Calculated properties

Se3S(110) surface (C2) / r2SCAN+rVV10 / surface energy: 0.2 J/m²
NiCu2Au5 (P4/mmm), (001) surface / r²SCAN / surface energy: 0.9 J/m²
MgZnBeTe3 (Cc), (100) surface / r²SCAN / surface energy: 0.3 J/m²
magnesium oxide MgO (P63/mmc), (10-12) slab / r²SCAN / surface energy: 2.1 J/m² [expt.: MgO (Fm-3m): surface energy = 1.2 J/m² (single crystal, solid-vapour)]
nickel palladium silicide NiPd3Si4 (Pmc21), (021) slab, spin-restricted / r²SCAN / surface energy: 1.5 J/m²
tungsten oxide WO2 (P42/mnm), (221) slab / r2SCAN+U / surface energy: 1.7 J/m²
bismuth copper aluminum oxide BiCu3Al4O12 (Im-3), (100) slab / r²SCAN (remark: may be polar) / surface energy: 1.2 J/m²
aluminum vanadium oxide Al4V2O9 (P-3c1), (01-12) slab / r²SCAN / surface energy: 1.6 J/m²
Tm3Ru intermetallic (Pnma), (011) slab / r²SCAN / surface energy: 1.2 J/m²
vanadium gallium carbide V5GaC2 (Immm), (012) slab / r²SCAN / surface energy: 2.7 J/m²
Ba3Si4Te(001) surface (Pnma) / r²SCAN / surface energy: 0.4 J/m²
Rb4SrO4(131) surface (Cccm) / r²SCAN / surface energy: 0.3 J/m²